Computed values

According to PBEsol, an As(Se) center in a sheet of GeSSe (5.56% As doping) has a density of states within about 0.4 eV of the Fermi level of 0.254 states/eV per atom.